Calculated properties

When Hf_Mn in manganese aluminum (MnAl) [P4/mmm] (substitution level 1/16) is calculated with r2SCAN (remark: doubtful: it includes the strain energy of another functional's geometry), the substitution energy E_sub is 0.59 eV.
We ran AM05 on WNi3 [Pm-3n] (remark: doubtful: it includes the strain energy of another functional's geometry) and found that its formation energy per atom is -0.07 eV per atom.